Calculated properties

Crystal; Symmetry; Method; Effective mass of electrons [mₑ]
orthorhombic MgSnGe2O4; Amm2; rVV10; 0.54